HfTaMoTc [F-43m, cubic] (spin-orbit: if heavy) was studied in Ziman's formula (on r²SCAN's electron-phonon coupling, with PBEsol's spin-orbit correction), where its d ln ρe-ph/dT at T = 300 K (r2SCAN, SOC-corrected where applicable) equals 0.366 % per K.

TaBe3 [R-3m, rhombohedral] (spin-orbit: if heavy) was studied in Ziman's formula (on r²SCAN's electron-phonon coupling, with PBEsol's spin-orbit correction), where its d ln ρe-ph/dT at T = 300 K (r2SCAN, SOC-corrected where applicable) equals 0.470 % per K.

Ta3NbTc4 [Im-3m] (spin-orbit: if heavy) was studied in Ziman's formula (on r²SCAN's electron-phonon coupling, with PBEsol's spin-orbit correction), where its d ln ρe-ph/dT at T = 300 K (r2SCAN, SOC-corrected where applicable) equals 0.380 % per K.

Within Ziman's formula (on r²SCAN's electron-phonon coupling, with PBEsol's spin-orbit correction), Ta5W4B2 [Cmmm, orthorhombic] (spin-orbit: if heavy) is found to have a d ln ρe-ph/dT at T = 300 K (r2SCAN, SOC-corrected where applicable) of 0.371 % per K.